Calculations on monoclinic RbNaTiO₃ (C2/c) with r²SCAN yield a depth of the self-trapped electron's level of 1.62 eV, an electron self-trapping energy of 0.61 eV and a self-trapping energy of an electron on a metal or metalloid of 0.61 eV.
Calculations on Cs2Mo3O10 (C2/c) with r²SCAN yield a depth of the self-trapped electron's level of 1.80 eV and an electron self-trapping energy of 0.80 eV.